Computed values

[PET-OMAD-S (machine-learned potential)] Pb6 S3 Se1 Te2 (C2/m), -0.5% biaxial strain parallel to (100): strain energy = 0.387 meV atom⁻¹, average of the two in-plane principal stresses (tension taken as positive) = -0.438 GPa